Calculated properties

Calculations on the (010) surface of BiAs3Se6 (space group P21/m) (3.8 Å film) with DFT-PBEsol yield a γ$_{surf}$ of 0.21 J m-2.
With DFT-PBEsol, we obtain for the trigonal VNb$_2$TaC$_2$ (11$\bar{2}$0) surface (space group P3m1, trigonal) (6.1-Å-thick slab) a work function Φ of 3.50 eV.